PET-OMat-S (machine-learned potential) run on monoclinic Mn16SnGe (space group C2/m) finished: lowest zone-center optical phonon frequency (negative if imaginary) = 82.15 1/cm
rev-vdW-DF2 run on monoclinic AuNbS3 (space group P2_1/m) finished: computed electronic band gap = 0.00 eV
PET-OMAD-S (machine-learned potential) run on Zr6CuSn (space group Pm-3) finished: G_Hill = 38.78 GPa, Young's modulus (Voigt–Reuss–Hill average) = 103.1 GPa, C11 = 186.4 GPa, C12 = 57.66 GPa, C44 = 27.28 GPa, ν (Hill average) = 0.329
r²SCAN run on rhombohedral Pt2NiSi3 (space group R3m), (11-20) plane strained biaxially by -3%, remaining dimensions unchanged finished: average nearest-neighbour interatomic distance = 2.336 Å, shortest Pt–neighbor distance in the first coordination shell = 2.306 Å, distance from Pt to its farthest first-shell neighbor = 2.616 Å
DFT-LDA run on orthorhombic BaIr2Ga5 (space group Immm) (remark: doubtful: it includes the strain energy of another functional's geometry) finished: formation energy = -0.46 eV/atom
r2SCAN+D3(BJ) run on trigonal PoAsBr (space group P3m1) finished: G_Hill = 21.27 GPa, Young's modulus (Voigt–Reuss–Hill average) = 53.75 GPa, C11 = 79.19 GPa, C12 = 21.75 GPa, C13 = 24.92 GPa
GLLB-SC run on reidite (ZrSiO4) (space group I41/a), at 16 GPa finished: computed electronic band gap = 7.75 eV; vs lab value: ZrSiO4 (body-centred tetragonal, I41/amd) at ambient pressure: band gap = 6.5 eV (approximate experimental value)
HSE run on hexagonal PdTe (space group P6_3mc) (remark: doubtful: it relaxed to a cell whose proportions differ from the given one's by over 8%) finished: computed electronic band gap = 0.00 eV; vs lab value: PdTe (NiAs type, P63/mmc): band gap = 0 eV (a metal, no gap)